First-principles data

FeNiB2 (space group Pmn21), (010) surface, 5.1 Å film by SevenNet-0 (machine-learned potential) → surface formation energy 1.65 J/m2
TiMoN2(11-20) surface (space group P-6m2, hexagonal), 5.7 Å slab by SevenNet-l3i5 (machine-learned potential) → surface formation energy 2.01 J/m2